Task: estimate the HSE06 on r2SCAN geometries result for a Zn atom (bonded to 4 O; 2.66 Å from the defect) at an O vacancy with one H 2.7 Å away (charge -1; as H on metal; the missing O was bonded to 1 In, 1 Ga and 1 Zn; the metals nearest to the vacant site are In at 1.3 Å, Ga at 1.6 Å, Zn at 2.7 Å, In at 3.1 Å and Ga at 3.4 Å) in a-InGaZnO4 obtained at a quenching rate of 270 K ps⁻¹ (remark: such values missed their lab check; a learned potential made the glass; metals trap two of the electrons, and in HSE06 such forms are almost never as stable as charge +1).
Answer: ⁶⁷Zn quadrupole coupling constant (C_Q) -22.3 MHz

Task: estimate the r2SCAN+rVV10 result for the band of the C-C stretch of CH bonded to two C and Hf (mixed with the bend of CH bonded to two C and Hf; the 2nd highest in wavenumber of 3 such; 6 modes per cell) at the reacting site after the step O-H* + Hf(MeCp)2Me(OMe) → O-Hf(MeCp)2Me* + MeOH on α-cristobalite SiO2(101) slab bearing 4.9 single silanols (≡Si-OH) per square nanometer of surface (lateral cell size 1.6 nm²) (remark: not checked against measurements; the product may have lower forms).
Answer: out-of-plane IR intensity per cell 2.2 km/mol

Q: What does ωB97M-V//ωB97X-D3(BJ) give for the abstraction SiH3N(CH3)2(g) + CF3(g) → SiH2N(CH3)2(g) + CHF3(g)?
A: The transmission coefficient κ (Eckart tunneling, highest TS, 100 °C) is 1.5, the transmission coefficient κ (Eckart tunneling, highest TS, 200 °C) is 1.3, the transmission coefficient κ (Eckart tunneling, highest TS, 300 °C) is 1.2 and the transmission coefficient κ (Eckart tunneling, highest TS, 400 °C) is 1.1.

Task: estimate the result of a mean-field microkinetic model on rev-vdW-DF2 (worse than guessing on published processes) for thermal ALD of CuAl on Al/Cu-terminated η2-CuAl(001) (axes b < c < a) from Cu(P(CH3)3)(acac), then Al(CH3)3 (doses: 10 Pa for 2 s then 100 Pa for 10 s, with 5 s purges, acac: acetylacetonate) (remark: this model missed its lab check; growth from the precursor alone may be false; the model has no sink for the precursor's carbon, so any that stays limits growth; saturation is unsure, as dense layers rebuild the surface; growth, off the film's composition, with solid C favoured; the co-reactant alone keeps depositing its own metal).
Answer: net Al gain per ALD cycle at a substrate temperature of 400 °C 3.3 atoms/nm² and net Cu gain per ALD cycle at a substrate temperature of 400 °C 0.92 atoms/nm²

Task: estimate the rev-vdW-DF2 result for AlCl2 on Al/Ir-terminated IrAl(110) in the presence of preadsorbed fluorine (11.7 × 10¹⁴ atoms/cm²) (simulation cell of 1.02 nm² in the surface plane) (remark: the surface itself rearranges; an adsorbed state may be short-lived; the layer has a lower arrangement that the search missed; may include a further rebuilding of the surface).
Answer: q_Bader(ads) 1.13 e, Δφ on adsorption -0.35 eV and highest unscaled harmonic adsorbate frequency ω_max 576 1/cm

Task: estimate the r2SCAN+rVV10//rev-vdW-DF2 result for the surface reaction Si2H6* + Cl* → SiH3SiH2* + HCl* on an Ni/Si-terminated NiSi(111) slab precovered with 6.9 Cl adatoms per nm² (simulation cell of 1.16 nm² in the surface plane) (remark: the same calculation in rev-vdW-DF2 missed its lab check on clean surfaces' barriers; the layer rearranges into a higher form than its reference, and a lower one may exist; the surface itself rearranges).
Answer: Ea relative to separately adsorbed reactants 1.10 eV

Q: What does binary-encounter-Bethe (BEB) theory on Hartree-Fock orbitals with an ωB97M-V threshold give for gaseous Ta(NtBu)(NEt2) (name: (tert-butylimido)(diethylamido)tantalum) (remark: not checked against measurements)?
A: The k_ion (Maxwellian electrons, kBT = 2 eV) is 2.8e-15 m³/s, the k_ion (Maxwellian electrons, kBT = 3 eV) is 1.3e-14 m³/s and the k_ion (Maxwellian electrons, kBT = 5 eV) is 5.6e-14 m³/s.

Q: What does rev-vdW-DF2 on r2SCAN+rVV10 geometries give for the reaction Nb-O + CH3OH → Nb-OCH3 + H-O of one molecule with one Nb-O bond in amorphous Nb2O5 (at one 2.15 Å bond picked as typical, with the attacked Nb bonded to 6 O, and the leaving O to 3 Nb at angles of 118° and 131° to the bond) (remark: the same calculation in r2SCAN+rVV10 missed its lab check on reaction energies; a learned potential made the glass; other bonds change too; the search is unsure in glasses with a metal; the attacked bond doesn't fully break)?
A: The ΔrE relative to the infinitely separated molecule and glass, negative if exoergic is 0.96 eV.

Task: estimate the r2SCAN+rVV10 result for a C atom (in C4H12N2Zr; bonded to 3 H and N; one of 4 alike) of the adsorbed product of the step O-H* + O-Zr(NMe2)3* → (O)2Zr(NMe2)2* + HNMe2 (earlier: Zr(NMe2)4 binds at O-H and loses NMe2 as HNMe2) on monoclinic HfO2(-111) hydroxylated to 2.3 bridged and 2.3 terminal OH groups/nm² (surface concentration Γ = 0.76 nm⁻²) (remark: the product may have lower forms).
Answer: d_min(C–H) 1.09 Å, d_max(C–H) 1.10 Å, interatomic distance between bonded C and N atoms 1.45 Å and vertical position with respect to the top non-H surface atom prior to adsorption 2.4 Å

Task: estimate the DFT (r2SCAN) result for InGaZnO4 (space group R3m) doped with 1.4×10²¹ cm⁻³ Mn on 11.1% of the Zn sites (gallium and zinc occupying different crystal layers, neutral dopant superlattice, r2SCAN cell parameters of the undoped host, SOC excluded) (remark: not checked against measurements; the valence band edge is ill-defined).
Answer: calculated average energy of the lowest majority-spin dopant band in the gap above the VB edge 0.42 eV, calculated E_min(IB, majority spin) − E_VBM for the lowest in-gap impurity band 0.40 eV, calculated top of the lowest majority-spin impurity band in the gap above the valence band edge 0.45 eV, occupancy of the lowest majority-spin impurity band in the band gap 100 %, share on Mn of the lowest majority-spin impurity band in the gap 73 % and fraction on the neighbours of Mn of the lowest majority-spin impurity band in the gap 15 %

Task: estimate the HSE06 on r2SCAN geometries result for an O atom (bonded to 2 In and 1 Ga at 1.95 to 2.08 Å) in amorphous In-Ga oxide (In:Ga = 3:1) (defect-free, quenched sample 5) (remark: such values missed their lab check; a learned potential made the glass).
Answer: ¹⁷O quadrupolar coupling constant C_Q 5.79 MHz

Q: What does RPBE on rescaled r2SCAN geometries give for oxygen trapped by the silicon vacancy in NbSi2 (space group P6222, No. 180) (remark: not checked against measurements)?
A: The log10 of the vacancy concentration per host atom required to trap 50% of the O at 100 °C is -22.9, the log10 of the vacancy concentration per host atom required to trap 50% of the O at 400 °C is -13.0 and the log10 of the vacancy concentration per host atom required to trap 50% of the O at 800 °C is -8.4.